Simulation summary

Task: estimate the HSE result for Mn3O4 (I4_1/amd).
Answer: largest atomic magnetic moment 4.05 μ_B, μ_0M_s 0.00 T and lowest energy among non-FM spin configurations, referenced to FM -63 meV per magnetic atom
When it is measured, the ordered moment is 4.34 μB (hausmannite, for Mn, 4.7 K, tetrahedral A site) and the saturation magnetisation is 0.274 T (body-centred tetragonal, 0 K).